First-principles data

According to ωB97M-V/SMD//B3LYP-D4, W–O bond cleavage in WO2(OH)-OWO2OH (a cluster model of WO3) by F⁻ in aqueous solution (no further explicit waters, etchant at 1 mol/L, a path on which the metal first binds the new group) (remark: this method missed its lab check; includes the metal's uptake of water; the metal may hold too few waters; with so few waters the separated reactants lie too high, so the etchant seems too reactive; forms with a further bridge, which can be much lower, were left out) has a Gibbs energy of the reactant complex relative to the separated reactants (25 °C) of -85.8 kJ/mol, a Gibbs energy of the first transition state relative to the separated reactants (W-F forms and H transfer, 25 °C) of -79.4 kJ/mol, a Gibbs energy of the intermediate relative to the separated reactants (with the bond whole and a new group other than water on the metal, 25 °C) of -113.9 kJ/mol, a Gibbs energy of the second transition state relative to the separated reactants (W-O breaks and H transfer, 25 °C) of -83.0 kJ/mol and a Gibbs energy of the product complex relative to the separated reactants (25 °C) of -88.6 kJ/mol.
At the LC-ωPBE-D3(BJ)/SMD//B3LYP-D4 level, Si-O bond cleavage in SiH2(GeH3)-OH by OH⁻(aq), with SiH2(GeH3)-OH as a model cluster for SiGe (3 further explicit waters, etchant at 1 mol/L, associative path) (remark: this method missed its lab check) shows a Gibbs energy of the reactant complex relative to the separated reactants (25 °C) of -8.5 kJ/mol, a Gibbs energy of the first transition state relative to the separated reactants (Si-O forms, 25 °C) of 50.6 kJ/mol, a Gibbs energy of the intermediate relative to the separated reactants (adduct, 25 °C) of 20.0 kJ/mol, a Gibbs energy of the second transition state relative to the separated reactants (Si-O breaks and H transfer, 25 °C) of 44.4 kJ/mol and a Gibbs energy of the product complex relative to the separated reactants (25 °C) of -9.3 kJ/mol.
According to PBE0-D3(BJ)/SMD//B3LYP-D4, aqueous Si-O scission with HF as the etching species (Si(OH)3-OSi(OH)3 cluster for SiO2) (2 further explicit waters, etchant at 1 mol/L, associative path) (remark: this method missed its lab check) has a Gibbs energy of the reactant complex relative to the separated reactants (25 °C) of 4.9 kJ/mol, a Gibbs energy of the first transition state relative to the separated reactants (Si-F forms and H transfer, 25 °C) of 57.2 kJ/mol, a Gibbs energy of the first intermediate relative to the separated reactants (adduct, 25 °C) of 39.6 kJ/mol, a Gibbs energy of the second intermediate relative to the separated reactants (adduct, 25 °C) of 38.9 kJ/mol, a Gibbs energy of the third transition state relative to the separated reactants (Si-O breaks, 25 °C) of 40.6 kJ/mol and a Gibbs energy of the product complex relative to the separated reactants (25 °C) of 5.1 kJ/mol.
According to PBE0-D3(BJ)/SMD//B3LYP-D4, the aqueous cleavage of the Si-O bond of Si(C(CH3)3)(CH3)2-OSiH3 (a cluster model of a silylated oxide or low-k film) by HF2⁻ (3 further explicit waters, etchant at 1 mol/L, direct path with no adduct) (remark: this method missed its lab check) has a Gibbs energy of the reactant complex relative to the separated reactants (25 °C) of 26.4 kJ/mol, a Gibbs energy of the transition state relative to the separated reactants (Si-F forms, Si-O breaks and H transfer, 25 °C) of 111.1 kJ/mol and a Gibbs energy of the product complex relative to the separated reactants (25 °C) of 31.7 kJ/mol.
At the r2SCAN-D4/SMD//B3LYP-D4 level, the reaction Si(OH)3-OAl(OH)2(H2O) + H3PO4 (aqueous Si–O cleavage, Al silicate cluster model) (3 further explicit waters, etchant at 1 mol/L, associative path) (remark: this method missed its lab check; includes the metal's uptake of water; the metal may hold too few waters; forms with a further bridge, which can be much lower, were left out) shows a Gibbs energy of the reactant complex relative to the separated reactants (25 °C) of -36.4 kJ/mol, a Gibbs energy of the first transition state relative to the separated reactants (Si-O forms and H transfer, 25 °C) of 8.2 kJ/mol, a Gibbs energy of the intermediate relative to the separated reactants (adduct, 25 °C) of 7.6 kJ/mol and a Gibbs energy of the second transition state relative to the separated reactants (Si-O breaks, 25 °C) of 29.8 kJ/mol.
According to PBE0-D3(BJ)/SMD//B3LYP-D4, aqueous H2O2/HF oxidation of the Si-H bond, with Si(SiH3)2(OH)-H as a cluster model of silicon (3 further explicit waters, etchant at 1 mol/L, its parts already together, multistep oxidation) (remark: this method missed its lab check) has a Gibbs energy of the reactant complex relative to the separated reactants (25 °C) of 12.1 kJ/mol, a Gibbs energy of the intermediate relative to the separated reactants (adduct, 25 °C) of 67.8 kJ/mol, a Gibbs energy of the second transition state relative to the separated reactants (H-O forms, Si-H breaks, O-O breaks and 3 H transfers, 25 °C) of 92.3 kJ/mol and a Gibbs energy of the product complex relative to the separated reactants (25 °C) of -422.1 kJ/mol.
According to ωB97M-V/C-PCM//B3LYP-D4, aqueous Al-P scission with HCl as the etching species (Al(OH)2(H2O)-PH2 cluster for AlP) (3 further explicit waters, etchant at 1 mol/L, its parts already together, a path on which the metal first binds the new group) (remark: this method missed its lab check; includes the metal's uptake of water; the metal may hold too few waters) has a Gibbs energy of the reactant complex relative to the separated reactants (25 °C) of -34.7 kJ/mol, a Gibbs energy of the first transition state relative to the separated reactants (Al-Cl forms, 25 °C) of -16.8 kJ/mol, a Gibbs energy of the first intermediate relative to the separated reactants (with the bond whole and a new group other than water on the metal, 25 °C) of -42.9 kJ/mol, a Gibbs energy of the second transition state relative to the separated reactants (H transfer, 25 °C) of 1.1 kJ/mol, a Gibbs energy of the second intermediate relative to the separated reactants (with the bond whole and a new group other than water on the metal, 25 °C) of -84.3 kJ/mol and a Gibbs energy of the product complex relative to the separated reactants (25 °C) of -115.6 kJ/mol.
At the LC-ωPBE-D3(BJ)/SMD//B3LYP-D4 level, aqueous Ge-O scission with H3PO4 as the etching species (Ge(OH)3-OGe(OH)3 cluster for GeO2) (no further explicit waters, etchant at 1 mol/L, associative path) (remark: this method missed its lab check) shows a Gibbs energy of the reactant complex relative to the separated reactants (25 °C) of -10.6 kJ/mol, a Gibbs energy of the first transition state relative to the separated reactants (Ge-O forms and H transfer, 25 °C) of 25.6 kJ/mol, a Gibbs energy of the intermediate relative to the separated reactants (adduct, 25 °C) of 22.2 kJ/mol, a Gibbs energy of the second transition state relative to the separated reactants (Ge-O breaks, 25 °C) of 23.1 kJ/mol and a Gibbs energy of the product complex relative to the separated reactants (25 °C) of 0.7 kJ/mol.
According to ωB97M-V/C-PCM//B3LYP-D4, the hydrolysis of the Si–C bond of Si(OH)3-CH3 (a low-k organosilicate cluster model) in aqueous solution (4 further explicit waters, in pure water, direct path with no adduct) (remark: this method missed its lab check) has a Gibbs energy of the reactant complex relative to the separated reactants (25 °C) of 13.6 kJ/mol, a Gibbs energy of the transition state relative to the separated reactants (Si-O forms, Si-C breaks and 2 H transfers, 25 °C) of 213.4 kJ/mol and a Gibbs energy of the product complex relative to the separated reactants (25 °C) of -71.3 kJ/mol.
According to LC-ωPBE-D3(BJ)/SMD//B3LYP-D4, the aqueous cleavage of the Si-O bond of Si(OH)F2-OH by HF with H3PO4 (3 further explicit waters, etchant at 1 mol/L, its parts already together, associative path) (remark: this method missed its lab check) has a Gibbs energy of the reactant complex relative to the separated reactants (25 °C) of 25.6 kJ/mol, a Gibbs energy of the first transition state relative to the separated reactants (Si-F forms, 25 °C) of 36.2 kJ/mol, a Gibbs energy of the first intermediate relative to the separated reactants (adduct, 25 °C) of 4.9 kJ/mol, a Gibbs energy of the second transition state relative to the separated reactants (H transfer, 25 °C) of 14.3 kJ/mol, a Gibbs energy of the second intermediate relative to the separated reactants (adduct, 25 °C) of 14.2 kJ/mol and a Gibbs energy of the product complex relative to the separated reactants (25 °C) of 14.3 kJ/mol.
At the ωB97M-V/C-PCM//B3LYP-D4 level, the bond-cleaving attack of F⁻ in water on the Zr–N bond of ZrF3-NH2 (a model cluster for an oxidized Zr nitride surface) (3 further explicit waters, etchant at 1 mol/L, a path on which the metal first binds the new group) (remark: this method missed its lab check; includes the metal's uptake of water; the metal may hold too few waters) shows a Gibbs energy of the reactant complex relative to the separated reactants (25 °C) of -173.1 kJ/mol, a Gibbs energy of the first transition state relative to the separated reactants (Zr-F forms, 25 °C) of -145.0 kJ/mol, a Gibbs energy of the intermediate relative to the separated reactants (with the bond whole and a new group other than water on the metal, 25 °C) of -212.4 kJ/mol, a Gibbs energy of the second transition state relative to the separated reactants (Zr-N breaks, 25 °C) of -165.2 kJ/mol and a Gibbs energy of the product complex relative to the separated reactants (25 °C) of -208.1 kJ/mol.
According to DLPNO-CCSD(T)/CBS//B3LYP-D4 plus ωB97M-V/SMD solvation, SiF2NH(SiH2NH) ring (cluster model of silicon nitride) + F⁻ in water, cleavage of the Si-N bond of SiF2-NH (3 further explicit waters, etchant at 1 mol/L, associative path) (remark: this method missed its lab check) has a Gibbs energy of the reactant complex relative to the separated reactants (25 °C) of 31.6 kJ/mol, a Gibbs energy of the first transition state relative to the separated reactants (Si-F forms, 25 °C) of 33.8 kJ/mol, a Gibbs energy of the first intermediate relative to the separated reactants (adduct, 25 °C) of -12.7 kJ/mol, a Gibbs energy of the second transition state relative to the separated reactants (H transfer, 25 °C) of 9.0 kJ/mol, a Gibbs energy of the second intermediate relative to the separated reactants (adduct, 25 °C) of -1.3 kJ/mol and a Gibbs energy of the third intermediate relative to the separated reactants (adduct, 25 °C) of -1.8 kJ/mol.
According to PBE0-D3(BJ)/SMD//B3LYP-D4, the aqueous cleavage of the Si-O bond of Si(OSiH3)2(O⁻)-OSiH3 (a cluster model of SiO2 in an alkali) by HF2⁻ (3 further explicit waters, etchant at 1 mol/L, associative path) (remark: this method missed its lab check; continuum solvation is poor at so high a charge) has a Gibbs energy of the reactant complex relative to the separated reactants (25 °C) of 0.5 kJ/mol, a Gibbs energy of the first transition state relative to the separated reactants (Si-F forms, 25 °C) of 25.8 kJ/mol, a Gibbs energy of the intermediate relative to the separated reactants (adduct, 25 °C) of 2.9 kJ/mol, a Gibbs energy of the second transition state relative to the separated reactants (Si-O breaks, 25 °C) of 50.6 kJ/mol and a Gibbs energy of the product complex relative to the separated reactants (25 °C) of 7.9 kJ/mol.
According to ωB97M-V/C-PCM//B3LYP-D4, NH3-assisted hydrolysis of the Si–N bond in the silicon nitride cluster model Si(NH2)2F-N(SiH3)2 in aqueous solution (3 further explicit waters, etchant at 1 mol/L, associative path) (remark: this method missed its lab check) has a Gibbs energy of the reactant complex relative to the separated reactants (25 °C) of 38.5 kJ/mol, a Gibbs energy of the first transition state relative to the separated reactants (Si-O forms, 25 °C) of 51.2 kJ/mol, a Gibbs energy of the first intermediate relative to the separated reactants (adduct, 25 °C) of 42.2 kJ/mol, a Gibbs energy of the second intermediate relative to the separated reactants (adduct, 25 °C) of 29.0 kJ/mol, a Gibbs energy of the third intermediate relative to the separated reactants (adduct, 25 °C) of 4.0 kJ/mol and a Gibbs energy of the fourth intermediate relative to the separated reactants (adduct, 25 °C) of 48.3 kJ/mol.
At the r2SCAN-D4/SMD//B3LYP-D4 level, peroxyacetic acid oxidation of the Si-Si bond in Si(OH)3-Si(SiH3)(GeH3)2, a cluster model of SiGe, in water (3 further explicit waters, etchant at 1 mol/L, multistep oxidation) (remark: this method missed its lab check) shows a Gibbs energy of the reactant complex relative to the separated reactants (25 °C) of 11.2 kJ/mol, a Gibbs energy of the first transition state relative to the separated reactants (Si-O forms and H transfer, 25 °C) of 65.2 kJ/mol, a Gibbs energy of the first intermediate relative to the separated reactants (adduct, 25 °C) of 43.7 kJ/mol, a Gibbs energy of the second intermediate relative to the separated reactants (adduct, 25 °C) of 32.4 kJ/mol, a Gibbs energy of the third transition state relative to the separated reactants (Si-O forms, Si-Si breaks, O-O breaks and H transfer, 25 °C) of 28.7 kJ/mol and a Gibbs energy of the product complex relative to the separated reactants (25 °C) of -496.3 kJ/mol.
According to ωB97M-V/C-PCM//B3LYP-D4, Si(OSiH3)(OH)2–CH3 + H3PO4 (aqueous Si–C cleavage, low-k organosilicate cluster model) (3 further explicit waters, etchant at 1 mol/L, direct path with no adduct) (remark: this method missed its lab check) has a Gibbs energy of the reactant complex relative to the separated reactants (25 °C) of 12.5 kJ/mol, a Gibbs energy of the transition state relative to the separated reactants (Si-O forms, Si-C breaks and 3 H transfers, 25 °C) of 182.8 kJ/mol and a Gibbs energy of the product complex relative to the separated reactants (25 °C) of -80.6 kJ/mol.
According to LC-ωPBE-D3(BJ)/SMD//B3LYP-D4, aqueous Si-O scission with HF2⁻ as the etching species (Si(OSiH3)(OH)2-OSiH3 cluster for SiO2) (6 further explicit waters, etchant at 1 mol/L, associative path) (remark: this method missed its lab check) has a Gibbs energy of the reactant complex relative to the separated reactants (25 °C) of 18.1 kJ/mol, a Gibbs energy of the first transition state relative to the separated reactants (Si-F forms, 25 °C) of 46.9 kJ/mol, a Gibbs energy of the first intermediate relative to the separated reactants (adduct, 25 °C) of 40.8 kJ/mol, a Gibbs energy of the second intermediate relative to the separated reactants (adduct, 25 °C) of 42.1 kJ/mol, a Gibbs energy of the third transition state relative to the separated reactants (Si-O breaks, 25 °C) of 44.4 kJ/mol and a Gibbs energy of the product complex relative to the separated reactants (25 °C) of 23.5 kJ/mol.
At the PBE0-D3(BJ)/SMD//B3LYP-D4 level, the aqueous cleavage of the Ga-N bond of Ga(NH2)2(NH3)-NHGa(NH2)2(NH3) (a cluster model of GaN) by HF2⁻ (3 further explicit waters, etchant at 1 mol/L, a path on which the metal first binds the new group) (remark: this method missed its lab check; includes the metal's uptake of water; the metal may hold too few waters; forms with a further bridge, which can be much lower, were left out) shows a Gibbs energy of the reactant complex relative to the separated reactants (25 °C) of -100.6 kJ/mol, a Gibbs energy of the first transition state relative to the separated reactants (Ga-F forms, 25 °C) of -57.5 kJ/mol, a Gibbs energy of the intermediate relative to the separated reactants (with the bond whole and a new group other than water on the metal, 25 °C) of -76.4 kJ/mol, a Gibbs energy of the second transition state relative to the separated reactants (Ga-N breaks, 25 °C) of -48.2 kJ/mol and a Gibbs energy of the product complex relative to the separated reactants (25 °C) of -86.0 kJ/mol.
According to PBE0-D3(BJ)/SMD//B3LYP-D4, borosilicate glass B-O scission by OH⁻ (aqueous, cluster model B(OH)2-OSi(OH)3) (2 further explicit waters, etchant at 1 mol/L, associative path) (remark: this method missed its lab check) has a Gibbs energy of the reactant complex relative to the separated reactants (25 °C) of -41.6 kJ/mol, a Gibbs energy of the first transition state relative to the separated reactants (B-O forms, 25 °C) of 7.8 kJ/mol, a Gibbs energy of the first intermediate relative to the separated reactants (adduct, 25 °C) of 5.6 kJ/mol, a Gibbs energy of the second intermediate relative to the separated reactants (adduct, 25 °C) of -38.4 kJ/mol, a Gibbs energy of the third transition state relative to the separated reactants (B-O breaks, 25 °C) of 13.9 kJ/mol and a Gibbs energy of the product complex relative to the separated reactants (25 °C) of -37.1 kJ/mol.
According to DLPNO-CCSD(T)/CBS//B3LYP-D4 plus ωB97M-V/SMD solvation, aqueous-phase Si–F hydrolysis of Si(OH)3-F by H2O (2 further explicit waters, in pure water, associative path) (remark: this method missed its lab check) has a Gibbs energy of the reactant complex relative to the separated reactants (25 °C) of 10.4 kJ/mol, a Gibbs energy of the first transition state relative to the separated reactants (Si-O forms, 25 °C) of 43.7 kJ/mol, a Gibbs energy of the first intermediate relative to the separated reactants (adduct, 25 °C) of 43.6 kJ/mol, a Gibbs energy of the second intermediate relative to the separated reactants (adduct, 25 °C) of 77.6 kJ/mol, a Gibbs energy of the third transition state relative to the separated reactants (Si-F breaks and 2 H transfers, 25 °C) of 91.5 kJ/mol and a Gibbs energy of the product complex relative to the separated reactants (25 °C) of 43.8 kJ/mol.
According to ωB97M-V/C-PCM//B3LYP-D4, the aqueous oxidation of the Ge-Si bond of Ge(OH)F2-SiH3 (a cluster model of SiGe) by HO2⁻ (3 further explicit waters, etchant at 1 mol/L, multistep oxidation) (remark: this method missed its lab check) has a Gibbs energy of the reactant complex relative to the separated reactants (25 °C) of -24.9 kJ/mol, a Gibbs energy of the first transition state relative to the separated reactants (Ge-O forms and 2 H transfers, 25 °C) of 5.6 kJ/mol, a Gibbs energy of the first intermediate relative to the separated reactants (adduct, 25 °C) of -2.1 kJ/mol, a Gibbs energy of the second intermediate relative to the separated reactants (with the bond broken and nothing in its place, 25 °C) of -124.7 kJ/mol, a Gibbs energy of the third transition state relative to the separated reactants (2 Ge-O bonds form and O-O breaks, 25 °C) of -54.1 kJ/mol and a Gibbs energy of the product complex relative to the separated reactants (25 °C) of -520.2 kJ/mol.
At the DLPNO-CCSD(T)/CBS//B3LYP-D4 plus ωB97M-V/SMD solvation level, Si-H bond cleavage in SiH(CH3)2-H, a cluster model of H-rich SiC or SiCO, by aqueous OH⁻ (3 further explicit waters, etchant at 1 mol/L, associative path) (remark: this method missed its lab check) shows a Gibbs energy of the reactant complex relative to the separated reactants (25 °C) of 29.2 kJ/mol, a Gibbs energy of the first transition state relative to the separated reactants (Si-O forms, 25 °C) of 74.9 kJ/mol, a Gibbs energy of the first intermediate relative to the separated reactants (adduct, 25 °C) of 68.1 kJ/mol, a Gibbs energy of the second transition state relative to the separated reactants (Si-H breaks, 25 °C) of 83.6 kJ/mol, a Gibbs energy of the second intermediate relative to the separated reactants (with the bond broken and a new group on the center, 25 °C) of 45.0 kJ/mol and a Gibbs energy of the product complex relative to the separated reactants (25 °C) of -71.1 kJ/mol.
According to LC-ωPBE-D3(BJ)/SMD//B3LYP-D4, the aqueous oxidation of the Ge-Ge bond of GeH(GeH3)(OH)-GeH3 (a cluster model of germanium) by H2O2 with HF (3 further explicit waters, etchant at 1 mol/L, its parts already together, multistep oxidation) (remark: this method missed its lab check) has a Gibbs energy of the reactant complex relative to the separated reactants (25 °C) of 13.4 kJ/mol, a Gibbs energy of the intermediate relative to the separated reactants (adduct, 25 °C) of 23.1 kJ/mol, a Gibbs energy of the second transition state relative to the separated reactants (Ge-O forms, Ge-Ge breaks, O-O breaks and H transfer, 25 °C) of 154.1 kJ/mol and a Gibbs energy of the product complex relative to the separated reactants (25 °C) of -363.2 kJ/mol.
At the ωB97M-V/SMD//B3LYP-D4 level, the aqueous cleavage of the Sn-O bond of Sn(OH)3-OSn(OH)3 (a cluster model of SnO2) by acid hydrolysis with H3O⁺ (4 further explicit waters, etchant at 1 mol/L, hydrolysis) (remark: this method missed its lab check; includes the metal's uptake of water; the metal may hold too few waters; forms with a further bridge, which can be much lower, were left out) shows a Gibbs energy of the reactant complex relative to the separated reactants (25 °C) of -108.9 kJ/mol, a Gibbs energy of the transition state relative to the separated reactants (Sn-O breaks and 2 H transfers, 25 °C) of -57.8 kJ/mol and a Gibbs energy of the product complex relative to the separated reactants (25 °C) of -93.8 kJ/mol.
According to ωB97M-V/C-PCM//B3LYP-D4, Si-N bond breaking by H3PO4(aq) plus H3O⁺(aq) in SiCN modeled as a Si(CH3)(OH)2-NHSiH3 cluster (3 further explicit waters, etchant at 1 mol/L, its parts already together, associative path) (remark: this method missed its lab check) has a Gibbs energy of the reactant complex relative to the separated reactants (25 °C) of 11.2 kJ/mol, a Gibbs energy of the first transition state relative to the separated reactants (Si-O forms, 25 °C) of 48.3 kJ/mol, a Gibbs energy of the intermediate relative to the separated reactants (adduct, 25 °C) of 13.2 kJ/mol and a Gibbs energy of the product complex relative to the separated reactants (25 °C) of -51.8 kJ/mol.
According to ωB97M-V/SMD//B3LYP-D4, the cleavage of the Si–N bond of the silicon nitride cluster model SiF3-NHSiH3 by HF in aqueous solution (4 further explicit waters, etchant at 1 mol/L, associative path) (remark: this method missed its lab check) has a Gibbs energy of the reactant complex relative to the separated reactants (25 °C) of 29.2 kJ/mol, a Gibbs energy of the first transition state relative to the separated reactants (Si-F forms and H transfer, 25 °C) of 29.2 kJ/mol, a Gibbs energy of the first intermediate relative to the separated reactants (adduct, 25 °C) of -6.5 kJ/mol, a Gibbs energy of the second transition state relative to the separated reactants (H transfer, 25 °C) of -1.4 kJ/mol, a Gibbs energy of the second intermediate relative to the separated reactants (adduct, 25 °C) of -20.3 kJ/mol and a Gibbs energy of the third transition state relative to the separated reactants (Si-O forms, 25 °C) of -10.6 kJ/mol.
At the ωB97M-V/SMD//B3LYP-D4 level, H3PO4 attack on the Si-O bond of Si((CH2)3NH2)(OH)2-OSiH3 in water (cluster model of a low-k dielectric or a silane monolayer) (3 further explicit waters, etchant at 1 mol/L, associative path) (remark: this method missed its lab check) shows a Gibbs energy of the reactant complex relative to the separated reactants (25 °C) of -22.3 kJ/mol, a Gibbs energy of the intermediate relative to the separated reactants (adduct, 25 °C) of 11.7 kJ/mol, a Gibbs energy of the second transition state relative to the separated reactants (Si-O breaks and H transfer, 25 °C) of 32.1 kJ/mol and a Gibbs energy of the product complex relative to the separated reactants (25 °C) of -23.7 kJ/mol.
At the LC-ωPBE-D3(BJ)/SMD//B3LYP-D4 level, the breaking of the silicon-silicon bond in SiF3-Si(OH)3 (a molecular model of silicon) by HF under aqueous conditions (3 further explicit waters, etchant at 1 mol/L, associative path) (remark: this method missed its lab check) shows a Gibbs energy of the reactant complex relative to the separated reactants (25 °C) of 23.1 kJ/mol, a Gibbs energy of the first transition state relative to the separated reactants (Si-F forms, Si-O forms and H transfer, 25 °C) of 50.9 kJ/mol, a Gibbs energy of the first intermediate relative to the separated reactants (adduct, 25 °C) of 21.3 kJ/mol, a Gibbs energy of the second transition state relative to the separated reactants (Si-Si breaks and H transfer, 25 °C) of 109.2 kJ/mol, a Gibbs energy of the second intermediate relative to the separated reactants (with the bond broken and a new group on the center, 25 °C) of 91.2 kJ/mol and a Gibbs energy of the product complex relative to the separated reactants (25 °C) of -110.2 kJ/mol.
At the DLPNO-CCSD(T)/CBS//B3LYP-D4 plus ωB97M-V/SMD solvation level, Si–Si bond rupture on H₂O attack in aqueous medium (silicon represented by the cluster SiH2(SiH3)–SiH3) (no further explicit waters, etchant at 1 mol/L, direct path with no adduct) (remark: this method missed its lab check) shows a Gibbs energy of the reactant complex relative to the separated reactants (25 °C) of 11.9 kJ/mol, a Gibbs energy of the transition state relative to the separated reactants (Si-O forms, Si-Si breaks and H transfer, 25 °C) of 189.3 kJ/mol and a Gibbs energy of the product complex relative to the separated reactants (25 °C) of -41.0 kJ/mol.
At the ωB97M-V/SMD//B3LYP-D4 level, aqueous-phase HCl attack cleaving the Hf–N linkage of the HfF3-NH2 cluster representing an oxidized hafnium nitride surface (3 further explicit waters, etchant at 1 mol/L, its parts already together, a path on which the metal first binds the new group) (remark: this method missed its lab check; includes the metal's uptake of water; the metal may hold too few waters) shows a Gibbs energy of the reactant complex relative to the separated reactants (25 °C) of -180.5 kJ/mol, a Gibbs energy of the first transition state relative to the separated reactants (Hf-Cl forms, 25 °C) of -154.1 kJ/mol, a Gibbs energy of the intermediate relative to the separated reactants (with the bond whole and a new group other than water on the metal, 25 °C) of -181.1 kJ/mol, a Gibbs energy of the second transition state relative to the separated reactants (Hf-N breaks and H transfer, 25 °C) of -139.9 kJ/mol and a Gibbs energy of the product complex relative to the separated reactants (25 °C) of -193.7 kJ/mol.
According to ωB97M-V/SMD//B3LYP-D4, the water-mediated scission of the Si–O bond in the silicon model cluster SiH2(SiH3)–OH in the aqueous phase (3 further explicit waters, in pure water, associative path) (remark: this method missed its lab check) has a Gibbs energy of the reactant complex relative to the separated reactants (25 °C) of 17.0 kJ/mol, a Gibbs energy of the intermediate relative to the separated reactants (adduct, 25 °C) of 95.7 kJ/mol and a Gibbs energy of the product complex relative to the separated reactants (25 °C) of 15.5 kJ/mol.
According to ωB97M-V/C-PCM//B3LYP-D4, Si-C cleavage by HF(aq) in Si(OH)3-CH2Si(OH)3 (cluster model for SiC or SiCO) (3 further explicit waters, etchant at 1 mol/L, associative path) (remark: this method missed its lab check) has a Gibbs energy of the reactant complex relative to the separated reactants (25 °C) of 30.7 kJ/mol, a Gibbs energy of the first transition state relative to the separated reactants (Si-F forms and H transfer, 25 °C) of 80.0 kJ/mol, a Gibbs energy of the intermediate relative to the separated reactants (adduct, 25 °C) of 67.7 kJ/mol, a Gibbs energy of the second transition state relative to the separated reactants (Si-C breaks and 3 H transfers, 25 °C) of 149.6 kJ/mol and a Gibbs energy of the product complex relative to the separated reactants (25 °C) of -92.0 kJ/mol.